First-principles data

Compound & Space group & System & Theory & Remark & Formation enthalpy [eV] \\
\hline
HfW2C2 & R-3m & neutral W-on-Hf antisite, 35-atom cell, from the pure elements & HSE06 hybrid DFT & doubtful: it includes the strain energy of another functional's geometry & 2.79 \\
HfTiIr2Co2Zn2 & P-4m2 & neutral Zn-on-Hf antisite, 32-atom cell, from the pure elements & r2SCAN+SOC & doubtful: it includes the strain energy of another functional's geometry & 2.00 \\
CsMgInAs2 & C2/m & neutral Cs vacancy, 30-atom cell, from the pure elements & r2SCAN meta-GGA & - & 2.75 \\
Cs3 P1 S3 & R3m & neutral native Cs interstitial (Cs_i), 56-atom simulation cell, with respect to the elemental phases & r2SCAN meta-GGA & - & 2.05 \\